{"formula": "baddeleyite (zirconium oxide)", "xc": "HSE06", "bond-stretching force constant k between Zr and its 6th closest O atom [eV/Å²]": 1.0, "bond-stretching force constant k between Zr and its 7th closest O atom [eV/Å²]": -0.5}